DFT results

bare C54-TiSi2(001), Cl atom (bonded to 2 Ti of the surface) of reacted HCl (split into Cl (on Ti) and H (on Si and Ti)), coverage 0.64 per nm² by r2SCAN+rVV10 (remark: the thin slab distorts; the surface is metastable, as it has a lower form; includes a rearrangement of the slab; other products may be lower) => shortest Cl–Ti_surf bond distance 2.49 Å, distance from Cl to the farthest surface Ti atom bonded to it 2.56 Å, height relative to the topmost heavy atom of the surface before adsorption 2.0 Å